Computed values

Ir monomer at a step with a close-packed edge row on Ir(100) by transition-state theory on PBEsol with r2SCAN+rVV10's prefactor (remark: the same calculation in r2SCAN+rVV10 missed its lab check on barriers; the prefactor is assumed, and may be tenfold off) => step-down rate per path via exchange with a step-edge atom at 25 °C 3.2e-10 s⁻¹, step-down rate per path via exchange with a step-edge atom at 100 °C 7.5e-06 s⁻¹, step-down rate per path via exchange with a step-edge atom at 250 °C 0.73 s⁻¹, step-down rate per path via exchange with a step-edge atom at 400 °C 420 s⁻¹
lone Co adatom on stepped Cu(111) at the B step (triangular microfacet) by transition-state theory on r2SCAN+rVV10 (remark: this method missed its lab check on barriers; the prefactor is assumed, and may be tenfold off; only a scale, as the barrier is under 3 kT) => step-down rate per path via exchange with a step-edge atom at 400 °C 1.6e+11 s⁻¹